Simulation summary

| Compound | System | Functional | Remark | Average adsorption energy E_ads per H2O molecule, referenced to the clean slab (negative if favourable) [eV] |
|---|---|---|---|---|
| isolated slab with 5 metal-atom layers built from bulk P42/nmc HfO2 in the (101) orientation | Miller indices referred to a 3.6 × 3.6 × 5.2 Å cell, 6 H2O adsorbed per 45 Å² surface cell on each side | LDA on r2SCAN+rVV10 geometries | the same calculation in r2SCAN+rVV10 missed its lab check; the bare film is only metastable | -1.372 |